Computed values

Q: What does r²SCAN+U give for LiMnTiO4 (C2/c)?
A: The calculated E$_{P}$ at the smallest direct gap is 0.00 eV, the calculated absorption onset relative to the band gap is 0.23 eV, the birefringence at 589 nm is 0.816 and the refractive index at a wavelength of 589 nm is 2.30.